First-principles data

WTiS2Se2 (P3m1) / SCAN / density of states N(E) averaged over approximately E$_F$ ± 0.2 eV: 0.300 states/eV per atom
zirconium ruthenium platinum silicide (Zr$_2$RuPt$_3$Si$_4$) (P-4m2, #115), under an applied pressure of 5 GPa / r2SCAN+rVV10 / density of states N(E) averaged over approximately E$_F$ ± 0.2 eV: 0.324 states/eV per atom